DFT results

With r²SCAN, we obtain for the Ti_In (q = 0) defect in Ti3In (space group No. 225) (Ti-rich case, periodic cell with 32 atoms) (remark: doubtful) an energy of formation of -0.05 eV.